First-principles data

Within dielectric-dependent range-separated hybrid r2SCAN, Pb on W's site in free-standing monolayer 2H-WSe2 (remark: such values missed their lab check) is found to have a transition level ε(-/2-) measured from the VBM of 2.20 eV, a transition level ε(-/2-) measured down from the CBM of 0.37 eV and an ε(-1/-2) − E_vac of -3.56 eV.
Within r2SCAN molecular dynamics, the N PKA in boron nitride (hexagonal BN structure, bonded to 3 B, 192-atom cell at 0 K, at r2SCAN+rVV10's lattice, kicked along [0 -1 1 0.32], 63° from pointing at a bonded neighbour, on a line that passes 1.2 Å from the B atom 2.6 Å ahead) is found to have a maximum kinetic energy of any atom other than the PKA at a recoil energy of 11.9 eV of 0.6 eV, a maximum kinetic energy of any atom other than the PKA at a recoil energy of 14.3 eV of 0.9 eV, a maximum kinetic energy of any atom other than the PKA at a recoil energy of 17.2 eV of 1.3 eV, a maximum kinetic energy of any atom other than the PKA at a recoil energy of 20.6 eV of 1.7 eV, a maximum kinetic energy of any atom other than the PKA at a recoil energy of 22.6 eV of 2.1 eV and a maximum kinetic energy of any atom other than the PKA at a recoil energy of 24.8 eV of 1.3 eV.
Within PBEsol with a finer k-mesh on r2SCAN+rVV10 geometries, a shorted Hf₀.₅Zr₀.₅O₂-based FeCAP (Pca21 phase, (001) orientation) with CoSi₂(001) electrodes terminated by silicon (8 cation planes thick, ordered alloy, fluorite-type CoSi2 strained to fit the film, abrupt single-domain model, polarization counted from cubic fluorite, with 1/2 O removed and 1/2 N added for each outermost cation at its top interface, at the bottom electrode) (remark: the same calculation in r2SCAN+rVV10 missed its lab check; the electrode is strained by up to 5.1%; includes any change in the interface's bonding) is found to have a switching-induced shift of the electron injection barrier (P away from minus toward the electrode) of 0.04 eV.
Within r²SCAN, B on C's site next to a vacancy of C in 4H-SiC (P63mc) (on the quasi-cubic site of C and the quasi-cubic site of C, net spin 0 μB at charge +1 and 1 μB at charge 0) (remark: such barriers missed their lab check, and real ones can be far lower) is found to have a Marcus barrier height for electron trapping at the defect with charge +1 of 0.13 eV, an E_b,p (classical, CC diagram, q = 0 before capture) of 0.51 eV and a Marcus barrier for hole capture in charge state 0 of 0.40 eV.
A surface Al atom (bonded to 3 N, and to I of the adsorbate; level with the adsorbate-free surface's top heavy atom) beside intact adsorbed SiH2I2 on clean AlN(10-10) (coverage 1.08 per nm²) was studied in r2SCAN on r2SCAN+rVV10 geometries (remark: at best metastable, as a reacted form is lower), where its ground-state q_Bader(Al) equals 2.36 e and its q_Bader(Al) with the core hole (hole charge included) equals 2.45 e.
Mo(HBr)(NH₂)Br_ads → Mo(NH₂)Br_ads + HBr_ads on Mo₂N(001) (β phase, Mo/N surface termination) was studied in harmonic transition-state theory on RPBE//rev-vdW-DF2, where its log10 of the rate constant of the forward reaction in s⁻¹ at 200 °C equals 11.3, its log10 of the rate constant of the forward reaction in s⁻¹ at 300 °C equals 11.5 and its log10 of the rate constant of the forward reaction in s⁻¹ at 400 °C equals 11.7.
Within r2SCAN+rVV10//rev-vdW-DF2, CH3CHCH2 adsorbed on Al/Rh-terminated RhAl(110) precovered with 5.9 Al(CH3) per nm² (1.01 nm² cell) (remark: the same calculation in rev-vdW-DF2 missed its lab check on clean surfaces; it binds differently on the clean surface) is found to have a ΔΔE_ads vs. clean surface (positive = weaker binding) of 0.98 eV.
The Ti_Ge defect in α-quartz germania (P3₁21) (net spin 1 μB at charge +1 and 0 μB at charge 0) was studied in DD-r2SCAN (remark: the same atoms are lower as another defect), where its transition level ε(+/0) measured from the VBM equals 1.49 eV and its donor ionization energy (+/0) equals 6.33 eV.
Within harmonic transition-state theory on optB88-vdW//rev-vdW-DF2, the reaction SiH2Cl2* → SiHCl2* + H* on Si-terminated MnP-type RhSi(011) (axes b < a < c) precovered with 12.6 Si per nm² (1.58 nm² cell) (remark: the same calculation in rev-vdW-DF2 missed its lab check on clean surfaces' barriers; the search may have missed a lower arrangement of the layer) is found to have a log10 of the rate constant of the forward reaction in s⁻¹ at 200 °C of 6.7, a log10 of the rate constant of the forward reaction in s⁻¹ at 300 °C of 7.5, a log10 of the rate constant of the forward reaction in s⁻¹ at 400 °C of 8.1, a log10 of the backward rate constant in site⁻¹ s⁻¹ at 300 °C and unit coverages of 1.6 and a log10 γ at 300 °C, γ = reaction probability per gas-surface collision of -4.0.
The reaction OH(surface) + HCl(g) → Cl(surface) + H2O(g) on hydroxylated MgO(111) with 13.1 of its 13.1 bridging OH groups per nm² replaced by Cl (0.92 nm² cell) was studied in rev-vdW-DF2//r2SCAN+rVV10 (remark: not checked against measurements; a rebuilt layer, which a real surface needn't reach), where its mean energy change of the reaction on going from 9.8 nm⁻² to this coverage equals 0.31 eV.
The P_Si–Hᵢ pair in zirconium orthosilicate (I4₁/amd) (charge -1, spin 1/2, about C1 symmetry, nucleus: Zr with 8 O at 2.20 to 2.36 Å, with the most spin) was studied in HSE (remark: this charge is never the stable one), where its N↑ − N↓ in the atom's Voronoi cell equals 0.730 electrons, its local s-channel spin population (PAW-sphere projection) equals 0.064 electrons, its p-orbital spin population in the atom's PAW sphere equals -0.003 electrons and its d contribution to the site's PAW-sphere spin magnetisation equals 0.575 electrons.
an O vacancy near the interface of SiO₂ on the polar faces of Al₀.₂₅Ga₀.₇₅N (1.0 Å into the amorphous SiO2 from interface 1, the metal face, (0001), of Al0.25Ga0.75N against SiO2, at a site bonded to 1 Al + 1 Si, Fermi level at the VBM of Al0.25Ga0.75N, against O2 molecules) was studied in r²SCAN (remark: one site in one model; includes a wider rearrangement of the stack; not checked against measurements), where its defect formation energy in charge state +2 equals 2.52 eV.